{"compound": "Pt(001)/BaO-ended BaZrO3(001) interface", "method": "r²SCAN+rVV10", "interfacial distance [Å]": 2.45}
{"compound": "PbTiO3/NaSbO3 on LaGaO3(001)", "method": "a dielectric-dependent hybrid + spin-orbit coupling", "band offset VBM(PbTiO3) − VBM(NaSbO3) [eV]": 1.98, "computed bandgap of PbTiO3 [eV]": 2.38, "computed bandgap of NaSbO3 [eV]": 3.39}
{"compound": "P2_1/c HfO2(10-1) covered by P-6m2 ZrTe(11-20)", "method": "r²SCAN+rVV10", "remark": "this method failed a lab check: work of separation", "ideal work of separation (W_sep) [J/m2]": 1.25}
{"compound": "P63mc BeO(10-10) on R-3m RbTmS2(10-14)", "method": "r²SCAN+rVV10 with HSE06 band edges", "remark": "4f levels left out", "band offset VBM(BeO) − VBM(RbTmS2) [eV]": -2.45, "band offset CBM(BeO) − CBM(RbTmS2) [eV]": 3.96}
{"compound": "P6_3mc GaN(0001)B/P-3m1 HfS2(0001) stack, fit 2", "method": "r²SCAN+rVV10 with HSE06 band edges", "band offset VBM(GaN) − VBM(HfS2) [eV]": 1.23, "band offset CBM(GaN) − CBM(HfS2) [eV]": 2.59}
{"compound": "Sn0.125Ge0.875/Ge0.6875Si0.3125 heterojunction grown on Si0.5Ge0.5(001)", "method": "HSE06 + spin-orbit coupling", "band offset CBM(Si0.3125Ge0.6875) − CBM(Ge0.875Sn0.125) [eV]": 0.0149, "band offset VBM(Ge0.875Sn0.125) − VBM(Si0.3125Ge0.6875) [eV]": 0.583, "computed bandgap of Ge0.6875Si0.3125 [eV]": 0.892}
{"compound": "TiO2(H)", "measured": "TiO2 (tetragonal): band gap 3.1 eV", "method": "r2SCAN", "computed electronic band gap [eV]": 3.0}
{"compound": "C2/c MgGeO3(110) with a P6_3/mmc ZrNi3(10-10) overlayer", "method": "r²SCAN+rVV10 with HSE06 band edges", "remark": "this method failed a lab check: a barrier's change between two metals on one substrate", "Schottky barrier height for electrons [eV]": 0.421, "Schottky barrier height for holes [eV]": 4.16}
{"compound": "Fd-3m Si(100) covered by R-3m HgIn(01-12)", "method": "r²SCAN+rVV10", "minimum interfacial distance [Å]": 2.57, "dipole-induced potential shift at the interface [eV]": -1.09}
{"compound": "Pm-3m CsPbBr3(100) covered by Pm-3m BaSnO3(100)", "method": "r²SCAN+rVV10", "ideal work of separation (W_sep) [J/m2]": 1.29, "minimum interfacial distance [Å]": 2.66, "dipole-induced potential shift at the interface [eV]": -1.01}
{"compound": "Ir on amorphous ZrO2", "method": "r²SCAN with HSE06 band edges", "remark": "a learned potential made the glass; doubtful", "Schottky barrier height for holes [eV]": 3.11}
{"compound": "tetragonal MgIn2F4", "space_group": "P4_2/mbc", "method": "r²SCAN+rVV10", "net spin moment [μB per atom]": 0.0}
{"compound": "BiBrTe on antimonene", "method": "HSE06 with r²SCAN's spin-orbit shift", "computed bandgap of antimonene [eV]": 1.47, "computed bandgap of BiBrTe [eV]": 1.41}
{"compound": "I4/mmm Ca2ZnN2(001)/P4/ncc Sr3SiO5(100) stack", "method": "r²SCAN+rVV10 with HSE06 band edges", "band offset VBM(Ca2ZnN2) − VBM(Sr3SiO5) [eV]": 2.18, "band offset CBM(Ca2ZnN2) − CBM(Sr3SiO5) [eV]": -1.83}
{"compound": "P63/mmc Ta2AlC(0001) on P63mc AlN(11-20), fit 3", "method": "r²SCAN+rVV10 with HSE06 band edges", "remark": "this method failed a lab check: a barrier's change between two metals on one substrate", "Schottky barrier height for electrons [eV]": 2.16, "Schottky barrier height for holes [eV]": 3.49}
{"compound": "InAs/Al0.375Ga0.625As0.0625Sb0.9375 heterojunction grown on InP(001)", "method": "HSE06 + spin-orbit coupling", "band offset CBM(Al0.375Ga0.625As0.0625Sb0.9375) − CBM(InAs) [eV]": 1.11, "band offset VBM(InAs) − VBM(Al0.375Ga0.625As0.0625Sb0.9375) [eV]": -0.521, "computed bandgap of InAs [eV]": 0.319, "computed bandgap of Al0.375Ga0.625As0.0625Sb0.9375 [eV]": 0.907}
{"compound": "Hf6Al2O", "space_group": "Fm-3m", "system": "(111) surface", "method": "r2SCAN", "workfunction [eV]": 4.2}
{"compound": "I-42m Cu2CdGeTe4(001) covered by I4/mmm Ba3In2O6(001)", "method": "r²SCAN+rVV10", "ideal work of separation (W_sep) [J/m2]": 0.688, "minimum interfacial distance [Å]": 1.90, "dipole-induced potential shift at the interface [eV]": -1.36}
{"compound": "Fm-3m HfN(100) on I4/mmm Pt2Si(112)", "method": "r²SCAN+rVV10", "ideal work of separation (W_sep) [J/m2]": 2.92, "minimum interfacial distance [Å]": 2.71, "contact potential [eV]": -3.17}
{"compound": "Hf6CoGeSb", "space_group": "P-6", "system": "partner: Mg(0001)", "method": "r²SCAN+rVV10", "work of adhesion to Mg(0001) (r2SCAN+rVV10) [J/m2]": 2.28, "adhesion-to-cohesion ratio for contact with magnesium (0001) at the r²SCAN-rVV10 level": 1.61}
{"compound": "I4/mmm Li2CN2(101) covered by Fm-3m RbCl(100)", "method": "r²SCAN+rVV10", "ideal work of separation (W_sep) [J/m2]": 0.385, "minimum interfacial distance [Å]": 2.44, "dipole-induced potential shift at the interface [eV]": -0.308}
{"compound": "Ga0.75Al0.25As/GaSb0.125As0.875 heterojunction grown on GaAs(001)", "method": "HSE06 + spin-orbit coupling", "band offset CBM(GaAs0.875Sb0.125) − CBM(Al0.25Ga0.75As) [eV]": -0.205, "band offset VBM(Al0.25Ga0.75As) − VBM(GaAs0.875Sb0.125) [eV]": -0.362, "computed bandgap of Ga0.75Al0.25As [eV]": 1.62, "computed bandgap of GaSb0.125As0.875 [eV]": 1.06}
{"compound": "1L SnS in contact with HfSiS", "method": "r²SCAN+rVV10", "energy per unit area to separate the interface into unrelaxed slabs [J/m2]": 0.329, "interlayer distance [Å]": 3.15, "work function Φ of the contact [eV]": 4.76, "shift of the vacuum level caused by the 2D overlayer [eV]": -0.148}
{"compound": "P63/mmc GaS(0001) on P63/mmc Sc2O2S(0001)", "method": "r²SCAN+rVV10 with HSE06 band edges", "band offset VBM(GaS) − VBM(Sc2O2S) [eV]": -0.721, "band offset CBM(GaS) − CBM(Sc2O2S) [eV]": -1.69}